[LDA] AlAsIn₂P₂ (space group P3m1, No. 156): elastic Debye temperature = 323.2 K
[rigid-ion Morse (force field)] ordered Mg₀.₅Zn₀.₅O (space group Pmn2₁, No. 31), -1% uniaxial deformation along [010]: energy relative to the unstrained cell = 0.323 meV/atom, uniaxial stress, positive in tension = -0.886 GPa
[LDA] B2 RuAl (space group Pm-3m), -4.5% uniaxial strain along [001], other dimensions held (remark: without LO-TO splitting): highest zone-center phonon = 358 cm⁻¹
[GGA-PBE] Pb₂Pd (space group I4/mcm, No. 140) (remark: doubtful: it includes the strain energy of another functional's geometry): formation energy = -0.19 eV per atom
[LDA] CHfNTi (space group P4/mmm, No. 123), +0.5% (001) biaxial strain: density of states within about 0.2 eV of the Fermi level = 0.279 states/eV per atom, mean Fermi velocity = 6.908 10⁵ m/s, energy relative to the unstrained cell = 1.139 meV/atom, mean in-plane stress, positive in tension = 3.613 GPa
[PET-OMat-S (machine-learned potential)] MnGa4 (space group Im-3m): volume = 17.7 Å³ per atom
[GGA-PBE] GaSbTe₃, free-standing 2D crystal: mean distance to the nearest neighbour = 2.889 Å, height between the outermost atoms = 7.269 Å, lattice constant a = 4.098 Å, lattice constant b = 7.271 Å, mean distance from the Ga site to its 6 nearest neighbours = 2.930 Å
[HSE06@PBE] ordered Ge₀.₅Si₀.₅O₂ (space group C2, No. 5): calculated smallest direct gap = 6.315 eV
[GGA-PBEsol] Al₂HfMgO₆ (space group R32, No. 155): electron effective mass = 0.48 electron masses
[LDA] SrCaHf2O6 (space group I-42m), -1.2% biaxial strain in the (001) plane: volume = 12.5 Å³ per atom
[LDA] VCuI2H (space group P2/m) (remark: doubtful: it includes the strain energy of another functional's geometry): formation energy = 0.00 eV per atom
[GGA-PBEsol] ordered Cd₀.₅Zn₀.₅WO₄ (space group P2, No. 3), +1.6% (100) biaxial strain: longest distance from Cd to its first shell of neighbours = 2.345 Å, strain normal to the (100) plane = -1.615 %